Calculated properties

Task: estimate the DD-PBE0 on HSE06 geometries result for an interstitial Ni atom (Ni$_{i}$) in sapphire (Al$_2$O$_3$) (charge +1, spin 1/2, about Ci symmetry, nucleus: Ni with 6 O at 2.01 to 2.13 Å and 2 Al at 2.18 Å, part of the defect and with the most spin) (remark: transition-metal guests' couplings missed their lab check; much of the isotropic part may be the PAW potential's error; the orbital term is left out, and may be large).
Answer: Fermi contact term for ⁶¹Ni 84.2 MHz